Computed values

We ran PBEsol on Cd2HgS2Se (Imm2) and found that its lowest ω$_{opt}$(Γ) (< 0 if imaginary) is 28.91 cm⁻¹. We ran PBEsol on NiPt2Cu3 (Pmmm) and found that its lowest ω$_{opt}$(Γ) (< 0 if imaginary) is 64.66 cm⁻¹. We ran N12 on hexagonal AuRhS$_2$ (P6$_3$/mmc) and found that its lowest ω$_{opt}$(Γ) (< 0 if imaginary) is 33.43 cm⁻¹. When tetragonal Ti$_4$CoAu$_3$ (P4/mmm) is calculated with MACE-MPA-0 (machine-learned potential), the lowest ω$_{opt}$(Γ) (< 0 if imaginary) is 39.70 cm⁻¹. When tetragonal PbGeTe$_6$ (P4/mmm) is calculated with MACE-MPA-0 (machine-learned potential), the lowest ω$_{opt}$(Γ) (< 0 if imaginary) is -90.35 cm⁻¹. When rhombohedral Ta$_3$Nb$_4$Ir$_6$ (R$\bar{3}$m) is calculated with PET-OMat-S (machine-learned potential), the lowest ω$_{opt}$(Γ) (< 0 if imaginary) is 39.20 cm⁻¹. When tetragonal TiRh$_4$Al$_5$ (P4/mmm) is calculated with PET-OMAD-S (machine-learned potential), the lowest ω$_{opt}$(Γ) (< 0 if imaginary) is 73.30 cm⁻¹. We ran SevenNet-0 (machine-learned potential) on trigonal ordered Cd$_{0.75}$Zn$_{0.25}$S$_{0.5}$Te$_{0.5}$ (P3m1) and found that its lowest ω$_{opt}$(Γ) (< 0 if imaginary) is 22.17 cm⁻¹. We ran MACE-MPA-0 (machine-learned potential) on orthorhombic RuP$_4$ (C222$_1$) and found that its lowest ω$_{opt}$(Γ) (< 0 if imaginary) is 126.1 cm⁻¹. We ran PBEsol on Fe2 P2 U1 (P4/nmm, #129) (under biaxial strain of +1% in the (001) plane) and found that its lowest ω$_{opt}$(Γ) (< 0 if imaginary) is 70.87 cm⁻¹. We ran PBEsol+D3(BJ) on tetragonal RbMgSb (P4/nmm) and found that its lowest ω$_{opt}$(Γ) (< 0 if imaginary) is 62.59 cm⁻¹. We ran rev-vdW-DF2 on monoclinic HgHO (C2/m) and found that its lowest ω$_{opt}$(Γ) (< 0 if imaginary) is 25.91 cm⁻¹. When monoclinic ZnCdNbN$_3$ (Cm) is calculated with SevenNet-0+D3(BJ) (machine-learned potential), the lowest ω$_{opt}$(Γ) (< 0 if imaginary) is 49.97 cm⁻¹. We ran Stillinger-Weber (force field) on Cd6S2Se3Te (Pm) and found that its lowest ω$_{opt}$(Γ) (< 0 if imaginary) is 59.30 cm⁻¹. We ran PBEsol on tetragonal ordered Ga$_{0.2}$Al$_{0.8}$N (I$\bar{4}$) and found that its lowest ω$_{opt}$(Γ) (< 0 if imaginary) is 246.1 cm⁻¹, its direction-averaged optical dielectric constant is 4.840, its long-wavelength index of refraction (isotropic average) is 2.200 and its birefringence (n$_e$ − n$_o$) is -0.001. We ran SevenNet-0 (machine-learned potential) on cubic Ge$_2$TiSnO$_6$ (Fm$\bar{3}$m) and found that its lowest ω$_{opt}$(Γ) (< 0 if imaginary) is -285.0 cm⁻¹. We ran SevenNet-l3i5+D3(BJ) (machine-learned potential) on tetragonal MgGeO$_3$ (P4mm) and found that its lowest ω$_{opt}$(Γ) (< 0 if imaginary) is 55.21 cm⁻¹. We ran PBEsol on NiCo6Pt (P-6m2) and found that its lowest ω$_{opt}$(Γ) (< 0 if imaginary) is 108.7 cm⁻¹. When AuNi8CuSn2 (P3m1) is calculated with PET-OMat-S (machine-learned potential), the lowest ω$_{opt}$(Γ) (< 0 if imaginary) is 41.82 cm⁻¹. We ran HSE06 on SrMg4Ge3 (P4/mmm) and found that its lowest ω$_{opt}$(Γ) (< 0 if imaginary) is 63.10 cm⁻¹. When MoAl8 (I4/mmm) is calculated with SevenNet-0 (machine-learned potential) (remark: doubtful: it relaxed to a cell whose proportions differ from the given one's by over 8%), the lowest ω$_{opt}$(Γ) (< 0 if imaginary) is 82.23 cm⁻¹. When tetragonal In$_3$PtAu$_2$ (P4/mmm) is calculated with PET-OMAD-S (machine-learned potential), the lowest ω$_{opt}$(Γ) (< 0 if imaginary) is 33.88 cm⁻¹. When tetragonal Pb$_2$OSe (P4/nmm) is calculated with SevenNet-0 (machine-learned potential), the lowest ω$_{opt}$(Γ) (< 0 if imaginary) is -97.73 cm⁻¹. We ran MACE-MPA-0 (machine-learned potential) on orthorhombic HfVAl$_2$N$_2$ (Amm2) and found that its lowest ω$_{opt}$(Γ) (< 0 if imaginary) is -88.42 cm⁻¹.